TiRe2O6 (P-31m) was studied in HSE06, where its computed band gap equals 0.15 eV.
Within r2SCAN, the (321) surface of Nb4WSi3 (I4/mcm) is found to have a work function of 4.28 eV.
MoTe (P63/m) was studied in r2SCAN+rVV10, where its shear modulus equals 11 GPa and its Young's modulus equals 30 GPa.
tetragonal Sr7LaV4O16 (P4mm) (double counting: fixed, bands: r2scan, kelvin: 600) was studied in r2SCAN+DMFT at 600 K with a fixed double counting (remark: with mostly assumed scattering), where its paramagnet's electronic thermal conductivity at 600 K by DMFT equals 4.3 W/(m K).